First-principles data

Within r2SCAN on r2SCAN+rVV10 geometries, a free-standing (001) film of 6 cation layers cut from tetragonal (P42/nmc) Hf0.5Zr0.5O2 (indexed on a 3.6 × 3.6 × 5.2 Å cell, Hf and Zr in alternate planes, at +1.5% biaxial strain, bare) (remark: not checked against measurements; it may have no barrier to the lower form; only metastable) is found to have a surface energy γ (mean of both faces, relative to the equally strained crystal) of 1.4 J/m^2, a total energy referenced to the zero-strain bulk monoclinic phase (space group P21/c) of 510.9 meV per cation and an absolute vacuum-level difference between the two surfaces of 0.00 eV.